Computed values

LDA predicts that ordered ZnS0.5Se0.5 (Cm) (+1% uniaxial strain along [100], other dimensions held) has a reciprocal of the direction-averaged inverse hole effective mass of 0.346 m_e.